Simulation summary

[r2SCAN] RhAl [C2/m]: average distance from the Rh site to the atoms in its nearest-neighbour shell = 2.661 angstrom